Simulation summary

| crystal | symmetry | theory | bulk modulus [GPa] | lab value |
|---|---|---|---|---|
| PbAlO(BO3) | Pnma | r2SCAN, Reuss's bound, as under hydrostatic pressure | 77 | - |
| Sr (strontium) | Fm-3m | rev-vdW-DF2 | 12 | bulk modulus 12.1 GPa (isothermal, piston-cylinder compression) |
| Al2W3O12 | Pbcn | GGA-PBE | 63 | - |
| rutile GeO2 | P42/mnm | RPBE, Reuss's bound, as under hydrostatic pressure | 170 | bulk modulus 259 GPa (tetragonal) |
| Mo2BC (molybdenum borocarbide) | Cmcm | revPBE | 309 | - |
| rock salt strontium telluride | Fm-3m | optB86b-vdW | 35 | bulk modulus 40 GPa |
| CuAs2O4 (copper(II) metaarsenite) | P4_2/mbc | rev-vdW-DF2, Reuss's bound, as under hydrostatic pressure | 28 | - |
| CsCl-type TlBr | Pm-3m | HSEsol | 26 | bulk modulus 22.46 GPa |
| Be4B (tetraberyllium boride) | P4/nmm | HSEsol | 143 | bulk modulus 123 GPa (298 K, adiabatic) |
| rock salt titanium monocarbide | - | optB86b-vdW | 260 | bulk modulus 242 GPa (rock-salt) |
| calcite calcium carbonate | - | r2SCAN+rVV10, Reuss's bound, as under hydrostatic pressure | 82 | bulk modulus 69 GPa (calcite, 298 K) |
| CoPt3 | Pm-3m | r2SCAN0 | 237 | - |